α-quartz silicon(IV) oxide (space group No. 154), Ir interstitial defect, charge +1, spin 1, about C2 symmetry, nucleus: O with 2 Si at 1.61 to 1.62 Å, 3.59 Å from the atom with the most spin, mean of 2 alike / r2SCAN on HSE06 geometries (remark: in a test radical the isotropic part was over 25% off the all-electron value) / ¹⁷O isotropic hyperfine coupling constant: -0.82 MHz / ¹⁷O anisotropic hfi parameter (A∥ − a)/2: -0.32 MHz
α-Al2O3 (space group R-3c), Cl on O's site next to a vacancy of Al, charge +1, spin 1/2, about C1 symmetry, nucleus: O with 3 Al at 1.88 to 1.92 Å, with the most spin / DD-PBE0 on HSE06 geometries (remark: the ground state is unsure) / ¹⁷O isotropic hyperfine coupling constant: -80.7 MHz / ¹⁷O anisotropic hfi parameter (A∥ − a)/2: -115 MHz / ¹⁷O NQCC: -11.8 MHz / spin density integrated over the atom's Voronoi cell: 0.706 electrons
ordered Hf<sub>0.5</sub>Zr<sub>0.5</sub>O<sub>2</sub> (space group No. 7), complex of an Al-for-Hf substitution and an O vacancy, polar orthorhombic phase, Hf and Zr in alternate (001) planes, charge +2, spin 1/2, on the O site with 2 Hf and 2 Zr at a mean 2.19 Å, about C1 symmetry, nucleus: O with 1 Al at 1.94 Å, 1 Zr at 2.36 Å and 1 Hf at 2.50 Å, with the most spin / PBEsol on HSE06 geometries / ¹⁷O isotropic hyperfine coupling constant: -25.2 MHz / ¹⁷O anisotropic hfi parameter (A∥ − a)/2: -88.4 MHz / ¹⁷O NQCC: -8.74 MHz / spin density integrated over the atom's Voronoi cell: 0.588 electrons
hafnon (hafnium(IV) silicate), Al-for-Si substitution, charge +1, spin 1, about C2 symmetry, nucleus: O with 1 Al at 1.79 Å and 2 Hf at 2.19 to 2.36 Å, with the most spin, mean of 2 alike / r2SCAN on HSE06 geometries (remark: a lower, rearranged state exists; in a test radical the isotropic part was over 25% off the all-electron value) / ¹⁷O isotropic hyperfine coupling constant: -40.7 MHz / ¹⁷O anisotropic hfi parameter (A∥ − a)/2: -50.7 MHz